Within r2SCAN+rVV10, the reaction Si-F + H2S → Si-SH + HF of one molecule with one Si-F bond in fluorosilicate glass (SiOF) with 7 atomic percent fluorine (model composition Si₃₆F₈O₆₈) (at one 1.58 Å bond picked for a low transition state and for a low product, with the attacked Si bonded to 1 F and 3 O, and the leaving F to 1 Si) (remark: the glass is a bond-switching model) is found to have a zero-point contribution to the precursor-state energy (referenced to the gas-phase molecule and pristine glass) of 0.04 eV, a zero-point energy correction to the transition-state energy relative to the free gas and the empty glass of -0.01 eV and a ZPE-corrected minus uncorrected reaction energy (relative to the free gas and the empty glass, by-product released to the gas phase) of 0.02 eV. The reaction Si-N + CH3OH → Si-OCH3 + H-N of one molecule with one Si-N bond in non-crystalline SiBCN with 8 atom % H (represented by Si₂₈B₂₄N₅₄C₈H₁₀) (for one representative 1.78 Å Si–N bond, attacked Si coordinated by 4 N, leaving N by 3 Si, at 111° and 122° to the breaking bond) was studied in r2SCAN+rVV10 (remark: the glass is a bond-switching model; this glass's gap and easiest reactions may be those of defects), where its zero-point contribution to the precursor-state energy (referenced to the gas-phase molecule and pristine glass) equals 0.15 eV and its ΔZPE of reaction (vs. free molecule + bare glass) equals 0.14 eV.